[PBEsol ΔSCF on r²SCAN+rVV10 geometries] SiO2 (amorphous, dried, strained and exposed Si, free OH: 1.4/nm²), C atom (bonded to 2 C and N) of intact adsorbed aniline, coverage 0.69 per nm² (remark: not checked against measurements; one small patch, and a learned potential made the glass; the surface is metastable, as it has a lower form): C 1s core-electron binding energy shift (ΔCEBE) relative to C bonded to N and 2 C in an isolated aniline molecule = 0.74 eV